According to transition-state theory on HSE06-D3(BJ)//r2SCAN+rVV10, the reaction O-Ta(NMe2)4* + H2O2 → O-Ta(NMe2)3(OOH)* + HNMe2 (co-reactant's ligand exchange; following O-H* + Ta(NMe2)5 → O-Ta(NMe2)4* + HNMe2; the grafted Ta is bonded to one O of the surface) on α-cristobalite SiO2(101) with 4.9 single silanols per nm² (1.63 nm² cell) (remark: r2SCAN+rVV10 missed its lab check on barriers; a lower path may exist) has a log_10 k(300 °C) for barrier crossing by the adsorbed reactant (k in s⁻¹) of 9.3 and a log_10 k(400 °C) for barrier crossing by the adsorbed reactant (k in s⁻¹) of 9.8.